Task: estimate the r2SCAN result for Ga5PAs4 [I-4m2] (on the lattice of In5PAs4).
Answer: lowest optical phonon at the zone centre (negative if imaginary) 55.36 cm⁻¹

Task: estimate the PBEsol result for Sr2In2PAs [P-6m2] (on the lattice of Sr2Au2PAs).
Answer: density of states within about 0.2 eV of the Fermi level 0.488 states/eV per atom

Task: estimate the r2SCAN result for intermetallic SrCu2Ag3 [R3m].
Answer: formation energy 0.0 eV/atom

Q: What does r2SCAN give for SrGe2Te3 [P-3m1] (on the lattice of SrSn2Te3)?
A: The mean distance to the nearest neighbour is 3.215 Å and the mean distance from the Ge site to its 6 nearest neighbours is 3.172 Å.

Task: estimate the r2SCAN+rVV10 result for intermetallic Ca2Co3Au [R-3m].
Answer: density of states within about 0.2 eV of the Fermi level 0.611 states/eV per atom, spin polarisation near the Fermi level -60.19 % and largest spin moment on one atom 1.670 μB

Task: estimate the optB88-vdW result for ordered Sn0.6Si0.4 [R-3m].
Answer: formation energy 0.1 eV/atom

Q: What does r2SCAN+rVV10+SOC give for PbBi2S4 (lead bismuth sulfide) [R-3m]?
A: The hole mass (harmonic mean over directions) is 0.369 m_e.

Task: estimate the PBEsol result for intermetallic Hf3Co2In3 [P-62m].
Answer: calculated band gap 0.0 eV